MACE-MPA-0 (machine-learned potential) run on ordered Ba0.5Sr0.5TiO3 [Pm], +2.4% isotropic strain within the (100) plane finished: energy relative to the unstrained cell = 6.948 meV/atom, mean in-plane stress, positive in tension = 3.338 GPa
REBO (force field) run on molybdenum disulfide, 2D form, in-plane ε_xx = ε_yy = +4.5% finished: energy relative to the unstrained cell = 67.55 meV/atom, mean in-plane stress, positive in tension = 7.612 N/m
BLYP run on cubic K2SiF6 [Fm-3m], +1.6% uniaxial strain along [001] finished: energy relative to the unstrained cell = 0.373 meV/atom, uniaxial stress, positive in tension = 0.546 GPa
SevenNet-0 (machine-learned potential) run on ordered PbZr0.5Ti0.5O3 [Amm2], (001)-plane biaxial strain: +2.25%, cell clamped out of plane finished: energy relative to the unstrained cell = 11.29 meV/atom, mean in-plane stress, positive in tension = 5.289 GPa
EAM (force field) run on B2 nickel monoaluminide, -0.8% isotropic strain within the (111) plane finished: energy relative to the unstrained cell = 1.680 meV/atom, mean in-plane stress, positive in tension = -3.009 GPa
rigid-ion Morse (force field) run on Zn4Mg3O7 [R3m], +1% isotropic strain within the (11-20) plane finished: energy relative to the unstrained cell = 1.558 meV/atom, mean in-plane stress, positive in tension = 2.114 GPa
PBE run on Ni4Pt [R-3m], +2% isotropic strain within the (0001) plane (remark: doubtful) finished: energy relative to the unstrained cell = 11.53 meV/atom
PBEsol run on ordered Mg0.5Zn0.5Se [P3m1], -1.6% isotropic strain within the (0001) plane finished: energy relative to the unstrained cell = 4.405 meV/atom